DFT results

| Compound | Space group | Method | Result |
|---|---|---|---|
| Fr2TlYbF6 | Fm-3m | DFT (r2SCAN) | nearest neighbours (Yb–F) 2.14 Å; nearest neighbours (Tl–F) 2.68 Å; nearest neighbours (Fr–F) 3.42 Å |
| La4SbPSe2 | P2/m, #10 | r2SCAN+rVV10 | nearest neighbours (La–P) 3.02 Å; nearest neighbours (La–Se) 3.05 Å; nearest neighbours (La–Sb) 3.14 Å |
| Ba2AgGa3Al4 | P-4m2, #115 | DFT (r2SCAN) | nearest neighbours (Ag–Al) 2.66 Å; nearest neighbours (Ga–Al) 2.66 Å; nearest neighbours (Ba–Ga) 3.45 Å |
| RaTe2O6 | Cmcm, #63 | DFT (r2SCAN) | nearest neighbours (Te–O) 1.83 Å; nearest neighbours (Ra–O) 2.92 Å |